Calculated properties

| compound | system | method | remark | result |
|---|---|---|---|---|
| amorphous InGaZnO_x (In/Ga/Zn molar ratio 2/1/2) | Zn atom (bonded to 5 O; 2.83 Å from the defect) at interstitial H (charge -1; as a hydroxyl; nearest metals In at 2.6 Å, In at 2.6 Å, Zn at 2.8 Å, In at 2.9 Å and Zn at 3.1 Å) | HSE06 on r2SCAN geometries | such values missed their lab check; a learned potential made the glass; it may ionize in a larger cell; metals trap two of the electrons, and in HSE06 such forms are almost never as stable as charge +1 | ⁶⁷Zn quadrupolar coupling constant C_Q 13.8 MHz |
| the reaction 2 MoCp2Cl2(g) + 10 N2H4(g) → Mo(s) + MoCl4(g) + 20 HCN(g) + 20 H2(g) | - | CCSD(T) with measured sublimation enthalpies | - | ΔH_rxn(298 K) 13.71 eV |